crystal & system & theory & remark & result \\
\hline
bare (111)-oriented copper surface & Ga atom (bonded to Cl, and to 3 Cu of the surface) of intact adsorbed GaCl, adsorbed at an areal density of 1.14/nm² & r2SCAN ΔSCF on r2SCAN+rVV10 geometries & its lab check passed, but had no case like this; its calibration, in a metal, may not carry over & core-level Ga 2p3/2 binding energy (from the Fermi level, calibrated to one measured line) 1116.87 eV \\
unimolecular decomposition of PbS2(g) to PbS(g) and S(g) & - & CCSD(T)//ωB97X-D3(BJ) & not checked against measurements & bond dissociation energy at 0 K 1.69 eV \\